Formula, Symmetry, System, Method, Remark, Change in total cell magnetization due to one vacancy [μB]
As2 Ca6 Se5 Zn2, R-3m, neutral missing selenium atom (v_{Se}), r2SCAN+rVV10, -, 0.00
NaSr3SiS3, I-43m, neutral S vacancy, r2SCAN, -, 0.00
Ca2Sb, I4/mmm, neutral Ca vacancy, r2SCAN, -, 0.00
Tl2Ag2HfTe4, P42/mcm, neutral Ag vacancy, r2SCAN+rVV10, -, 0.00
K2 Mo1 O4, Fd-3m, neutral missing oxygen atom (v_{O}), r2SCAN, -, 0.00
As1 Cs1 S2, C2/m, neutral missing arsenic atom (v_{As}), r2SCAN+rVV10, -, 1
Cu3 Hf5 In3 Pt2 Sn2, R3m, neutral missing copper atom (v_{Cu}), r2SCAN+rVV10, -, 0.00
Cd7 Pt3, Imm2, neutral missing platinum atom (v_{Pt}), r2SCAN, -, 0.00
Hg4 S3 Te1, Pmn21, neutral missing mercury atom (v_{Hg}), r2SCAN+rVV10, -, 0.00
Bi1 K2 Nb1 O6, Fm-3m, neutral missing oxygen atom (v_{O}), r2SCAN, -, 0.00
Ni3 O20 Ta7, Cmmm, neutral missing oxygen atom (v_{O}), r2SCAN, -, -0.03
Cu1 Hf3 In1 Pt2 Sn2, P3m1, neutral missing copper atom (v_{Cu}), r2SCAN, -, 0.00
Cd1 Se4 Y2, Cmc21, neutral missing selenium atom (v_{Se}), r2SCAN+rVV10, -, 0.00
Mn1 Se3 V2, P63/mcm, neutral missing manganese atom (Va_{Mn}), r2SCAN, -, 3.59
Mn1 Ni13 O14, P-1, neutral missing nickel atom (v_{Ni}), r2SCAN+U, -, 0.00
Ag11 O36 V12, C2, neutral missing oxygen atom (Va_{O}), r2SCAN, -, 0.75
Dy2MgHfO6, P21/c, neutral O vacancy, r2SCAN, 4f moments left out, 0.00
Ga26 N27 Zn1, F-43m, neutral missing nitrogen atom (v_{N}), r2SCAN, -, 0.00
Sr7Si21N32, Pm, neutral Si vacancy, r2SCAN, -, 0.00
double perovskite Ca2AlNbO6, -, neutral missing oxygen atom (v_{O}), HSE06, -, 0.00
Al1 P1, Pbam, neutral missing aluminum atom (v_{Al}), r2SCAN, -, 0.00
Bi8 Ca15 I8 Mg1, Pc, neutral missing iodine atom (v_{I}), r2SCAN+rVV10, -, 1
Ba7 Fe3 Ge1 K1 S16, Pm, neutral missing sulfur atom (v_{S}), r2SCAN+rVV10, -, -0.61
La2 O6 Ru1 Ti1, P21/c, neutral missing oxygen atom (v_{O}), r2SCAN, -, 0.00